Task: estimate the TM result for substitutional vanadium in cubic elemental iron (No. 225) (1 in every 27 substituted) (remark: doubtful: the cells may be in different spin or electronic states, so their differences needn't come from the stated change).
Answer: total magnetic moment per cell 29.09 Bohr magnetons

Q: What does r²SCAN+rVV10 give for a (110) slab of tetragonal VW₃Cr₄ (No. 123) (10.5 Å thick layer)?
A: The work function Φ is 4.94 eV.